At the MACE-MPA-0 (machine-learned potential) level, MoPd8 in I4/mmm, #139 (biaxial ε_∥ = -0.75%, (001) plane) shows a strain energy E_s of 0.997 meV/atom and a mean in-plane stress (negative in compression) of -1.412 GPa.